First-principles data

According to DFT-r2SCAN, Zr diffusion along the Σ7 (21-30)[0001] symmetric tilt grain boundary in hcp Ru (remark: this method missed its lab check) has a substitutional Zr energy relative to the most stable Zr site there of 0.00 eV, an excess energy of the Zr_Ru–V_Ru defect complex over the most favorable Zr state there of 1.12 eV and a relative energy of the Zr interstitial or interstitialcy, referenced to the most stable Zr state there of 0.92 eV.